crystal; symmetry; functional; reflection dip wavelength λ_dip [nm]; minimum reflectance of the dip [%]
Hf1 Se6 Ta2; C2/m; r²SCAN+rVV10; 420; 19
Ag2 Ti1 Zr2; Cmmm; DFT (r2SCAN); 680; 60
Ga2 Hf1 Mo1; Pnma; DFT (r2SCAN); 530; 48
Ni2 Sb1 Te1; P-6m2; DFT (r2SCAN); 440; 36
Ag1 Au1 N1 Sr4; Cmcm; DFT (r2SCAN); 490; 28
Rh4 Zn3 Zr2; C2/m; DFT (r2SCAN); 420; 46
Ag2 Ge1 Pd1 Se4; I-4; r²SCAN+rVV10; 490; 20
PdAuS2; R-3m; DFT (r2SCAN); 560; 40
Cu3 Ni4 O12 Zr1; Im-3; r²SCAN+U; 580; 18
Y3Pd3Al; Cmcm; DFT (r2SCAN); 400; 33
Mo1 Tc3 Ti2; P4/mmm; DFT (r2SCAN); 490; 56
I1 Re1 Th1; R-3m; r²SCAN+rVV10; 460; 31
Ni1 Ti2; Fd-3m; DFT (r2SCAN); 630; 52
Ge1 Te5 Y6; C2/m; r²SCAN+rVV10; 700; 15
Pd1 Sc1 Sn4; I4/mcm; DFT (r2SCAN); 410; 54
Pd1 Pt1 Sc1; Cmcm; DFT (r2SCAN); 390; 48